Calculated properties

* intermetallic Zr2TiZn6 (P6/mmm): r²SCAN plasma frequency 3.39 eV, rms Fermi velocity 3.21 ×10⁵ m/s, resistivity times mean free path 14.9 ×10⁻¹⁶ Ω m², lowest plasma frequency 2.49 eV, highest plasma frequency 4.69 eV, resistivity times mean free path along best axis 8.06 ×10⁻¹⁶ Ω m²
* NiRhZn6 (Fmmm): r²SCAN plasma frequency 5.99 eV, rms Fermi velocity 7.37 ×10⁵ m/s, resistivity times mean free path 10.7 ×10⁻¹⁶ Ω m², lowest plasma frequency 5.41 eV, highest plasma frequency 6.28 eV, resistivity times mean free path along best axis 9.53 ×10⁻¹⁶ Ω m²
* Sr2Ca6IrAu (Fm-3m): r²SCAN plasma frequency 3.09 eV, rms Fermi velocity 4.53 ×10⁵ m/s, resistivity times mean free path 25.1 ×10⁻¹⁶ Ω m²
* intermetallic Zr3Pd (Pm-3n): r²SCAN plasma frequency 4.01 eV, rms Fermi velocity 3.04 ×10⁵ m/s, resistivity times mean free path 10.3 ×10⁻¹⁶ Ω m²
* Pr7Co6Al7 (P4/mbm): r²SCAN plasma frequency 1.05 eV, rms Fermi velocity 1.34 ×10⁵ m/s, resistivity times mean free path 65.2 ×10⁻¹⁶ Ω m², lowest plasma frequency 1.03 eV, highest plasma frequency 1.09 eV, resistivity times mean free path along best axis 62.6 ×10⁻¹⁶ Ω m²
* intermetallic Ta2VCo9 (P4/mmm): r²SCAN plasma frequency 3.55 eV, rms Fermi velocity 3.18 ×10⁵ m/s, resistivity times mean free path 14.4 ×10⁻¹⁶ Ω m², lowest plasma frequency 2.86 eV, highest plasma frequency 3.85 eV, resistivity times mean free path along best axis 11.6 ×10⁻¹⁶ Ω m²
* strontium titanium germanide SrTiGe3 (P6_3/mmc): r²SCAN plasma frequency 2.15 eV, rms Fermi velocity 2.94 ×10⁵ m/s, resistivity times mean free path 37.2 ×10⁻¹⁶ Ω m², lowest plasma frequency 2.05 eV, highest plasma frequency 2.20 eV, resistivity times mean free path along best axis 36.8 ×10⁻¹⁶ Ω m²
* B2 CdLu: r²SCAN plasma frequency 5.18 eV, rms Fermi velocity 6.40 ×10⁵ m/s, resistivity times mean free path 12.0 ×10⁻¹⁶ Ω m²
* BiSb5 (Cc): r²SCAN+rVV10 plasma frequency 1.46 eV, rms Fermi velocity 6.55 ×10⁵ m/s, resistivity times mean free path 158 ×10⁻¹⁶ Ω m², lowest plasma frequency 1.40 eV, highest plasma frequency 1.54 eV, resistivity times mean free path along best axis 137 ×10⁻¹⁶ Ω m²
* intermetallic Mg6PtBi2 (P-62m): r²SCAN plasma frequency 4.19 eV, rms Fermi velocity 5.93 ×10⁵ m/s, resistivity times mean free path 17.8 ×10⁻¹⁶ Ω m², lowest plasma frequency 3.72 eV, highest plasma frequency 5.00 eV, resistivity times mean free path along best axis 13.3 ×10⁻¹⁶ Ω m²
* Ba2Zn3In4Ga (P-4m2): r²SCAN plasma frequency 4.62 eV, rms Fermi velocity 7.64 ×10⁵ m/s, resistivity times mean free path 18.4 ×10⁻¹⁶ Ω m², lowest plasma frequency 3.38 eV, highest plasma frequency 5.13 eV, resistivity times mean free path along best axis 14.8 ×10⁻¹⁶ Ω m²
* intermetallic SrPdGa (Pbcm): r²SCAN plasma frequency 3.32 eV, rms Fermi velocity 5.18 ×10⁵ m/s, resistivity times mean free path 26.0 ×10⁻¹⁶ Ω m², lowest plasma frequency 1.64 eV, highest plasma frequency 4.43 eV, resistivity times mean free path along best axis 16.7 ×10⁻¹⁶ Ω m²